First-principles data

Si at the Σ3 symmetric tilt boundary with (111) boundary plane and [1-10] tilt axis in fcc Cu, one solute per 0.66 nm² of boundary area by r2SCAN (remark: not checked against measurements) → surface segregation energy from a substitutional site in bulk Cu, solute at its most stable site on either fracture surface (negative if bound) -0.46 eV